DFT-HSE06 predicts that the N_{O}–Sn_{Si} pair in alpha-quartz silicon(IV) oxide (charge 0, spin 1/2, about C1 symmetry, nucleus: O with 1 Si at 1.60 Å and 1 Sn at 1.92 Å, 3.12 Å from the atom with the most spin) has an isotropic ¹⁷O HFCC of -4.04 MHz, an anisotropic part b of the ¹⁷O hyperfine interaction (A∥ = a_iso + 2b) of -1.89 MHz, a quadrupolar coupling constant χ of oxygen-17 of -5.73 MHz, an electric field gradient asymmetry parameter of 0.49, a N↑ − N↓ in the atom's Voronoi cell of 0.010 electrons and a spin-up minus spin-down s occupation in the atom's PAW sphere of 0.001 electrons.